Simulation summary

We ran r2SCAN+rVV10 on CH4 adsorbed on bare β-Si3N4(10-10) (coverage 0.76 per nm², intact) and found that its Bader charge on the adsorbate (net, positive for electron loss) is 0.04 e and its vacuum-level change caused by the adsorbate is -0.41 eV. When N2H4 adsorbed on Ru(10-15) precovered with 8.9 O per nm² (1.35 nm² cell) is calculated with rev-vdW-DF2 (remark: the layer rearranges into a higher form than its reference, and a lower one may exist; the search may have missed a lower arrangement of the layer), the Bader charge on the adsorbate (net) is 0.36 e, the ΔWF on adsorption is -1.24 eV and the harmonic ν_max of the adsorbate is 3390 1/cm. When OH adsorbed on Mo(321) precovered with 9.0 CO per nm² (1.11 nm² cell) is calculated with rev-vdW-DF2 (remark: the layer has a lower arrangement that the search missed; the search may have missed a lower arrangement of the layer), the Bader charge on the adsorbate (net) is -0.56 e, the ΔWF on adsorption is -0.23 eV and the harmonic ν_max of the adsorbate is 3566 1/cm. We ran rev-vdW-DF2 on ScCp3 adsorbed on Al/Sc-terminated Al3Sc(111) precovered with 6.9 CH3 per nm² (lateral cell area: 2.03 nm²) and found that its Bader charge on the adsorbate (net) is -0.04 e, its ΔWF on adsorption is 0.00 eV and its harmonic ν_max of the adsorbate is 3164 1/cm. We ran rev-vdW-DF2 on SiH3N(CH3)2/NiSi(111) (Ni/Si termination, acac precoverage 1.9 × 10¹⁴ cm⁻²) (1.54 nm² cell, acac: acetylacetonate) (remark: an adsorbed state may be short-lived) and found that its Bader charge on the adsorbate (net) is 0.01 e, its ΔWF on adsorption is -0.04 eV and its harmonic ν_max of the adsorbate is 3012 1/cm. We ran rev-vdW-DF2 on Al(CH3)2Cl(ads) on (Al,Co)-terminated CoAl(110) with CH3(ads) already present at 6.6 nm⁻² (lateral cell area: 0.91 nm²) (remark: the layer rearranges into a higher form than its reference, and a lower one may exist; an adsorbed state may be short-lived) and found that its Bader charge on the adsorbate (net) is -0.21 e, its ΔWF on adsorption is 0.49 eV and its harmonic ν_max of the adsorbate is 2998 1/cm. We ran rev-vdW-DF2 on Ni(dmap)2 adsorbed on Al/Ni-terminated NiAl(110) precovered with 12.2 Al per nm² (1.64 nm² cell, dmap: 1-dimethylamino-2-propoxide) and found that its Bader charge on the adsorbate (net) is -0.95 e and its ΔWF on adsorption is -1.51 eV. When Hf(NMe2)4 adsorbed on fluorinated rutile SnO2(110), with 4.7 terminal F and 4.7 bridging F per nm² (coverage 0.78 per nm², intact) is calculated with r2SCAN+rVV10 (remark: a lower structure may have been missed; at best metastable, as a reacted form is lower in r2SCAN+rVV10), the Bader charge on the adsorbate (net, positive for electron loss) is 1.74 e, the vacuum-level change caused by the adsorbate is -4.15 eV and the size of the Hirshfeld-partitioned spin moment on the adsorbed species is 1.99 μ_B. We ran rev-vdW-DF2 on cyclo[CCCHCHCHCH] adsorbed on Si-terminated tetragonal WSi2(112) precovered with 14.5 Si per nm² (lateral cell area: 1.24 nm²) (remark: the surface itself rearranges; an adsorbed state may be short-lived; the search may have missed a lower arrangement of the layer) and found that its Bader charge on the adsorbate (net) is -1.33 e, its ΔWF on adsorption is -0.43 eV and its harmonic ν_max of the adsorbate is 3097 1/cm. When SiHI2 adsorbed on Si-terminated MnP-type RhSi(011) (axes b < a < c) precovered with 8.2 I per nm² (1.58 nm² cell) is calculated with rev-vdW-DF2 (remark: the layer rearranges into a higher form than its reference, and a lower one may exist), the Bader charge on the adsorbate (net) is 0.00 e, the ΔWF on adsorption is -0.01 eV and the harmonic ν_max of the adsorbate is 2106 1/cm. We ran rev-vdW-DF2 on PtCp adsorbed on Pt(111) and found that its Bader charge on the adsorbate (net) is 0.40 e, its adsorbate-induced work function change, one adsorbate per 1.29 nm² is -1.32 eV and its harmonic ν_max of the adsorbate is 3166 1/cm. We ran rev-vdW-DF2 on atomic O on Mo3Si(110), Si termination, precovered by 14.8 O per nm² (lateral cell area: 1.35 nm²) (remark: the surface itself rearranges; the layer rearranges into a higher form than its reference, and a lower one may exist; the layer has a lower arrangement that the search missed) and found that its Bader charge on the adsorbate (net) is -1.37 e, its ΔWF on adsorption is 0.03 eV and its harmonic ν_max of the adsorbate is 784 1/cm. We ran rev-vdW-DF2 on MoF2 adsorbed on tetragonal MoSi2(110) with mixed Mo/Si termination and found that its Bader charge on the adsorbate (net) is -0.81 e, its adsorbate-induced work function change, one adsorbate per 1.25 nm² is -0.06 eV and its harmonic ν_max of the adsorbate is 510 1/cm. We ran rev-vdW-DF2 on SiH2I2(ads) on (Co,Si)-terminated CoSi(100) with CO(ads) already present at 3.4 nm⁻² (lateral cell area: 1.17 nm²) (remark: an adsorbed state may be short-lived) and found that its Bader charge on the adsorbate (net) is -0.04 e, its ΔWF on adsorption is -0.04 eV and its harmonic ν_max of the adsorbate is 2114 1/cm. We ran rev-vdW-DF2 on Rh(100) slab with adsorbed atomic P and found that its Bader charge on the adsorbate (net) is 0.07 e, its adsorbate-induced work function change, one adsorbate per 1.16 nm² is 0.02 eV and its harmonic ν_max of the adsorbate is 275 1/cm. When SiH3(NiPr2) adsorbed on bare rutile TiO2(110) (coverage 0.87 per nm², intact) is calculated with r2SCAN+rVV10 (remark: at best metastable, as a reacted form is lower in r2SCAN+rVV10), the Bader charge on the adsorbate (net, positive for electron loss) is 0.11 e and the vacuum-level change caused by the adsorbate is -0.85 eV. When Al(C2H5)3 adsorbed on Al-terminated γ-TiAl(110) precovered with 7.3 Br per nm² (lateral cell area: 1.37 nm²) is calculated with rev-vdW-DF2 (remark: the surface itself rearranges; the layer has a lower arrangement that the search missed; may include a further rebuilding of the surface), the Bader charge on the adsorbate (net) is 0.03 e, the ΔWF on adsorption is -0.62 eV and the harmonic ν_max of the adsorbate is 3018 1/cm. When Si2Cl6 adsorbed on bare In0.5Ga0.5As(110) (coverage 0.69 per nm², intact) is calculated with r2SCAN+rVV10 (remark: the alloy is an ordered stand-in; at best metastable, as a reacted form is lower in r2SCAN+rVV10), the Bader charge on the adsorbate (net, positive for electron loss) is -0.40 e and the vacuum-level change caused by the adsorbate is 0.26 eV. We ran rev-vdW-DF2 on O2 on the (211) surface of iridium precovered with 9.1 oxygen atoms per nm² (lateral cell area: 1.09 nm²) (remark: the layer rearranges into a higher form than its reference, and a lower one may exist; the layer has a lower arrangement that the search missed; the search may have missed a lower arrangement of the layer) and found that its Bader charge on the adsorbate (net) is -0.61 e, its ΔWF on adsorption is 0.07 eV and its harmonic ν_max of the adsorbate is 747 1/cm. We ran rev-vdW-DF2 on RuCl2(CO)3 adsorbate on RuSi(110) in the CsCl structure, terminated by both Ru and Si, carrying 5.1 preadsorbed Cl per nm² (lateral cell area: 0.97 nm²) (remark: the surface itself rearranges; an adsorbed state may be short-lived) and found that its Bader charge on the adsorbate (net) is -0.70 e, its ΔWF on adsorption is 0.40 eV and its harmonic ν_max of the adsorbate is 2062 1/cm. We ran r2SCAN+rVV10 on acetic acid adsorbed on InP(100)-(2×2), ending in P dimers with one H each (intact molecule, surface coverage 0.72 nm^-2) and found that its Bader charge on the adsorbate (net, positive for electron loss) is -0.07 e and its vacuum-level change caused by the adsorbate is -0.34 eV. When Al(CH3CH(CH2)CH3)3F on Al/Ru-terminated RuAl(110) is calculated with rev-vdW-DF2, the Bader charge on the adsorbate (net) is -0.77 e, the adsorbate-induced work function change, one adsorbate per 1.77 nm² is -0.28 eV and the harmonic ν_max of the adsorbate is 3014 1/cm. We ran r2SCAN+rVV10 on ZnEt2 adsorbed on hydroxylated α-Al2O3(1-102), with 4.1 terminal OH and 4.1 bridging OH per nm² (intact molecule, surface coverage 0.82 nm^-2) and found that its Bader charge on the adsorbate (net, positive for electron loss) is -0.07 e and its vacuum-level change caused by the adsorbate is 0.14 eV. We ran rev-vdW-DF2 on atomic H adsorbed on Ni-terminated δ-Ni2Si(100) (axes b < a < c) precovered with 5.7 CO per nm² (lateral cell area: 1.05 nm²) and found that its Bader charge on the adsorbate (net) is -0.45 e, its ΔWF on adsorption is -0.01 eV and its harmonic ν_max of the adsorbate is 1443 1/cm.